Zr6SiB11 (P-62m), (30-34) surface by r2SCAN meta-GGA → E_surf 2.51 J/m^2
CaGa2AlON3 (P3m1) by r2SCAN meta-GGA → cohesive energy Ec 5.02 eV atom⁻¹
Y₂Zn₁₅Al₂ (R3̄m) by r2SCAN meta-GGA → average volume per atom 15.6 Å^3/atom
W3MoSe8 (P-6m2) by r2SCAN meta-GGA → high-frequency dielectric constant 12.01
Hf₇Cu₁₀ (Cmce) by r2SCAN meta-GGA → calculated band gap 0.00 eV
AlCrF6 (R-3) by r²SCAN+U → compression modulus 43 GPa
Cu₃WO₆ (Ia3̄) by r²SCAN+U → compression modulus 182 GPa
Al4B6O15 (R3), temperature: 300 by r2SCAN meta-GGA → c-axis lattice thermal conductivity at room temperature from the Boltzmann transport equation with r2SCAN 23.15 W/(m·K), phonon thermal conductivity divided by linear expansion coefficient at room temperature from r2SCAN 3.67 MW/m
Zr₂TiS₃Cl₃ (P1̄) by r²SCAN+rVV10 → rigidity modulus 26 GPa, Young modulus 63 GPa
CrO2 (Pbca) by r²SCAN+U → rigidity modulus 107 GPa, Young modulus 275 GPa
NaCoPtO4 (Imma), (011) surface, no spin by r2SCAN meta-GGA (remark: may be polar) → E_surf 1.72 J/m^2
La₂AgSi₃ (P6̄m2) by PBEsol with the coupling to phonons → γ 17.47 mJ/(mol K²)